Compound; Space group; Theory; Remark; Result
BaMg3Au2; P6/mmm; DFT-r2SCAN; -; "mean Bader basin volume (Ba) 28.2 Å³; mean Bader basin volume (Mg) 10.7 Å³; mean Bader basin volume (Au) 43.1 Å³"
C10H12BN3O2; Pc; r2SCAN+rVV10; -; formation energy -0.28 eV per atom
C12H14N4O2; P21/c; r2SCAN+rVV10; -; "energy above hull 209 meV/atom; cohesive energy 4.85 eV/atom; density 1.50 g/cm³"
Cs2Hg2GeBr4; I4/mmm; r2SCAN+rVV10; -; formation energy -1.11 eV per atom
α-niobium oxyphosphate; -; DFT-HSE06; -; calculated band gap 4.97 eV
Cs2BaPb4; Cmcm; DFT-r2SCAN; -; "mean Bader charge (Cs) 0.68 e; mean Bader charge (Ba) 1.23 e; mean Bader charge (Pb) -0.64 e"
TiMoAs2; P-3m1; DFT-r2SCAN; -; "quadrupole coupling size (Mo) 2.54 MHz; highest NQR line (Mo) 0.763 MHz; field gradient Vzz (As) -3.98 ×10²¹ V/m²; field gradient's asymmetry (As) 0.00; quadrupole coupling size (As) 29.9 MHz; highest NQR line (As) 15.0 MHz"
YFe5Ga7; Imm2; DFT-r2SCAN; -; "nearest neighbours (Fe–Ga) 2.50 Å; nearest neighbours (Fe–Fe) 2.51 Å; nearest neighbours (Y–Ga) 2.87 Å"
RbPuTeBr2; Cmcm; r2SCAN+rVV10; -; "effective density of valence states at 300 K 3.9e+19 per cm³; distance to the next valence band of its spin 0.00 eV; distance to the valence top of the other spin 1.07 eV"
Pd3Bi; I4/mmm; DFT-r2SCAN; -; states at the Fermi level 0.36 per eV per atom
MgRhGe; Pnma; DFT-r2SCAN; -; "electrons per atom (filled shells, Rh 4d) 8.5; band centre from the Fermi level (filled shells, Rh 4d) -2.87 eV; electrons per atom (filled shells, Ge 4s) 1.5; band centre from the Fermi level (filled shells, Ge 4s) -9.35 eV; electrons per atom (filled shells, Ge 4p) 3.3; band centre from the Fermi level (filled shells, Ge 4p) -3.71 eV"
Ag2Sc2USe6; C2/m; r2SCAN+rVV10; -; "mean Bader charge (Ag) 0.39 e; mean Bader charge (Sc) 1.79 e; mean Bader charge (U) 1.95 e; mean Bader charge (Se) -1.05 e"
Rb2Ni2USe4; P-1; r2SCAN+rVV10; -; "nearest neighbours (Ni–Se) 2.42 Å; nearest neighbours (U–Se) 2.82 Å; nearest neighbours (Rb–Se) 3.34 Å"
Ca2RhTiO6; P21/c; DFT-r2SCAN; -; bulk modulus 191 GPa
KAcPo2; R-3m; r2SCAN+rVV10; -; "field gradient Vzz (K) -0.35 ×10²¹ V/m²; field gradient's asymmetry (K) 0.00; quadrupole coupling size (K) 0.517 MHz; highest NQR line (K) 0.258 MHz; field gradient Vzz (Ac) 2.90 ×10²¹ V/m²; field gradient's asymmetry (Ac) 0.00"
C6H6Br2Cl2CuN4; P21/c; r2SCAN+rVV10; -; "quadrupole coupling size (Br) 595 MHz; highest NQR line (Br) 298 MHz; field gradient Vzz (Cl) 10.5 ×10²¹ V/m²; field gradient's asymmetry (Cl) 0.30; quadrupole coupling size (Cl) 20.8 MHz; highest NQR line (Cl) 10.6 MHz"
C36H30Cl6Te3; R-3; r2SCAN+rVV10; -; volume 12.1 Å³ per atom
CrRu6Al5; Cmmm; DFT-r2SCAN; -; "plasma frequency 4.15 eV; rms Fermi velocity 3.99 ×10⁵ m/s; resistivity times mean free path 13.0 ×10⁻¹⁶ Ω m²; lowest plasma frequency 3.71 eV; highest plasma frequency 4.49 eV; resistivity times mean free path along best axis 11.1 ×10⁻¹⁶ Ω m²"
Ir7Al; Fm-3m; DFT-r2SCAN; -; "mean Bader charge (Ir) -0.33 e; mean Bader charge (Al) 2.30 e"
KLiIBr; P3m1; r2SCAN+rVV10 shifted to the HSE06 gap; -; "refractive index at 589 nm (across c) 1.73; refractive index at 589 nm (along c) 1.71"
Ti8C4Bi; C2/m; DFT-r2SCAN; -; "plasma frequency 2.57 eV; rms Fermi velocity 2.67 ×10⁵ m/s; resistivity times mean free path 21.7 ×10⁻¹⁶ Ω m²; lowest plasma frequency 1.78 eV; highest plasma frequency 3.48 eV; resistivity times mean free path along best axis 13.2 ×10⁻¹⁶ Ω m²"
tin selenide; Fmm2; r2SCAN+rVV10; -; "absorption of a small sphere in water (400 to 700 nm) 7.0 μm²/μm³; absorption of a small sphere in water (700 to 1350 nm) 1.8 μm²/μm³"
ThCr2Si2; I4/mmm; DFT-r2SCAN; -; "colour CIELAB (L*) 76; colour CIELAB (a*) 1; colour CIELAB (b*) 0.00; colour CIELAB (C*) 1"
SrAg2ZnSn; Imm2; DFT-r2SCAN; -; "mean Bader basin volume (Sr) 20.4 Å³; mean Bader basin volume (Ag) 24.6 Å³; mean Bader basin volume (Zn) 19.5 Å³; mean Bader basin volume (Sn) 28.0 Å³"
KTiI3; P1; r2SCAN+U+rVV10; -; "hole mass (along a) 2.0 m_e; hole mass (normal to the ab plane) 28 m_e; hole mass (along b) 41 m_e"
ScCo4Sn6; I-42m; DFT-r2SCAN; -; mean spins with what they induce (Co) 0.35 μB
KCoO2; I-42d; r2SCAN+U shifted to the HSE06 gap; -; "onset of direct absorption at 1 per μm 2.78 eV; calculated onset above band gap 0.01 eV; onset of direct absorption at 10 per μm 3.09 eV; direct absorption at 589 nm 0.00 per μm; efficiency of an ideal solar cell 0.5 μm thick by direct absorption 6.8 %"
CuAu2Zn6; C2/m; DFT-r2SCAN; -; "nearest neighbours (Zn–Zn) 2.64 Å; nearest neighbours (Cu–Zn) 2.66 Å; nearest neighbours (Au–Zn) 2.68 Å"
Ba2MnTaO6; I4/mmm; DFT-HSE06; -; sizes of the largest moments within atomic spheres (Mn) 3.33 μB
K3Ac2NpSe6; C2/m; r2SCAN+rVV10; -; mean electron effective mass 0.69 electron masses
Heusler TmAu2In; Fm-3m; DFT-r2SCAN; 4f levels left out; calculated band gap 0.00 eV
BiTa7O19; P6322; DFT-r2SCAN; -; "energy above hull 9 meV/atom; cohesive energy 7.09 eV/atom; density 8.72 g/cm³; formation energy with spin-orbit coupling -2.919 eV/atom"